Computed values

crystal & symmetry & functional & result \\
\hline
orthorhombic Ni2TiSiO6 & Pna2_1 & r²SCAN+U & largest atomic magnetic moment 1.70 μ_B; net magnetization 0.00 T; min(E_non-FM) − E_FM -3 meV per magnetic atom \\
Ni2VSi & P63/mmc & r²SCAN & largest atomic magnetic moment 0.99 μ_B; net magnetization 0.00 T; Fermi-level spin polarization magnitude 0.00 %; min(E_non-FM) − E_FM -16 meV per magnetic atom \\
rhombohedral lithium chromite & R-3m & r²SCAN+U & largest atomic magnetic moment 2.40 μ_B; net magnetization 0.00 T; min(E_non-FM) − E_FM -62.8 meV per magnetic atom \\
rhombohedral Co13Pt3 intermetallic & R3m & r²SCAN & largest atomic magnetic moment 2.05 μ_B; net magnetization 1.59 T; Fermi-level spin polarization magnitude 60 %; min(E_non-FM) − E_FM 61 meV per magnetic atom \\